First-principles data

Within r2SCAN+rVV10, antipolar Pbca-HfO2 with 6.25% of the host cations replaced by indium and 6.25% by tantalum (stress-free, Hf28In2Ta2O64 SQS supercell, one configuration) is found to have a CN_eff(O) of 3.4 and an average bond distance of O to its bonded neighbors of 2.128 Å.

Y/V co-substituted ZrO2 (monoclinic, P21/c) with cation fractions of 9.38% and 9.38%, respectively (stress-free, Zr26Y3V3O64 SQS supercell, one configuration) was studied in r2SCAN+rVV10, where its CN_eff(O) equals 3.0 and its average bond distance of O to its bonded neighbors equals 2.087 Å.

Sc-doped, O-deficient tetragonal Hf0.5Zr0.5O2 (P42/nmc) with Sc on 6.25% of cation sites and compensating vacancies on 1.56% of O sites (epitaxially strained to the (111) plane of the polar phase at +3% biaxial strain, in its own lowest-energy orientation, single Hf15Zr15Sc2O63 SQS) was studied in r2SCAN+rVV10 (remark: the tetragonal cell is distorted, and is tetragonal only on average), where its CN_eff(O) equals 3.3 and its average bond distance of O to its bonded neighbors equals 2.140 Å.

Ca-doped, O-deficient tetragonal Hf0.5Zr0.5O2 (P42/nmc) with Ca on 3.12% of cation sites and compensating vacancies on 1.56% of O sites (epitaxially strained to the (111) plane of the polar phase at -1% biaxial strain, in its own lowest-energy orientation, single Zr16Hf15CaO63 SQS) was studied in r2SCAN+rVV10 (remark: the tetragonal cell is distorted, and is tetragonal only on average), where its CN_eff(O) equals 3.4 and its average bond distance of O to its bonded neighbors equals 2.143 Å.

rocksalt AlN co-doped with 4.17% Be on the cation sublattice and 4.17% O on the anion sublattice (stress-free, Al46Be2N46O2 SQS supercell, one configuration) was studied in r2SCAN+rVV10, where its CN_eff(O) equals 5.2 and its average bond distance of O to its bonded neighbors equals 2.031 Å.

Within r2SCAN+rVV10, polar orthorhombic (Pca21) HfO2 with Sc on 3.12% of the cation sites and Nb on 3.12% of the cation sites (stress-free, one quasi-random Hf30ScNbO64 cell) is found to have a CN_eff(O) of 3.4 and an average bond distance of O to its bonded neighbors of 2.127 Å.

tetragonal (P42/nmc) ZrO2 co-doped with Y on 6.25% and Gd on 6.25% of the cation sites, with compensating vacancies on 3.12% of the O sites (stress-free, Zr28Y2Gd2O62 SQS supercell, one configuration) was studied in r2SCAN+rVV10, where its CN_eff(O) equals 3.5 and its average bond distance of O to its bonded neighbors equals 2.172 Å.

antipolar Pbca-ZrO2 with 3.12% of the host cations replaced by yttrium and 3.12% by niobium (stress-free, Zr30YNbO64 SQS supercell, one configuration) was studied in r2SCAN+rVV10, where its CN_eff(O) equals 3.4 and its average bond distance of O to its bonded neighbors equals 2.145 Å.